{"compound": "Co₂PdPtFe₈", "space_group": "C2/m", "method": "HSE12s", "net magnetic moment μ [μB/atom]": 2.50}